{"compound": "TaRe2", "space_group": "I4/mmm", "method": "r2SCAN", "ρ_calc [g cm⁻³]": 19.45, "energy above the convex hull of competing phases [meV/atom]": 178, "cohesive energy [eV per atom]": 7.85, "total density of states (TDOS) at E_F [per eV per atom]": 0.59}
{"compound": "SrLa2Cu2O7", "space_group": "I4mm", "method": "r2SCAN", "remark": "the crystal is unstable", "energy cost of O2 loss [eV per molecule]": 1.66}
{"compound": "CsGaS2-mC64", "method": "the study of doping limits (r2SCAN, against HSE06's band edges)", "p-type Fermi-level pinning energy above the valence-band maximum [eV]": 0.13, "n-type Fermi-level limit below E_C [eV]": 0.36}
{"compound": "BaZr6C3O6", "space_group": "P-31m", "method": "PBEsol", "bulk modulus B [GPa]": 117}
{"compound": "BiSb7Te12", "space_group": "C2/m", "method": "r2SCAN+rVV10", "average volume per atom [Å^3/atom]": 33.1}
{"compound": "Zr3Re10N20", "space_group": "Pmma", "method": "r2SCAN", "average volume per atom [Å^3/atom]": 11.5}
{"compound": "RhPdBi6", "space_group": "Pmmn", "system": "(001) surface", "method": "r2SCAN", "specific surface energy [J m⁻²]": 0.53}
{"compound": "Be2TeSe", "space_group": "I-42d", "method": "HSE06", "theoretical bandgap [eV]": 2.95}